DFT results

* first Ge-Si hydrolysis transition state (SiGe cluster model Ge(SiH3)(OH)2-SiH3, aqueous), 2 further explicit waters, in pure water, direct path with no adduct; at this point: Ge-O forms and Ge-Si breaks: ωB97M-V/SMD//B3LYP-D4 Ge-Si Wiberg bond order (bond to the leaving group) 0.19, IAO atomic charge at the Ge centre 1.25 e, IAO partial charge of the leaving silicon atom -0.23 e, WBI of the forming Ge–O bond 0.55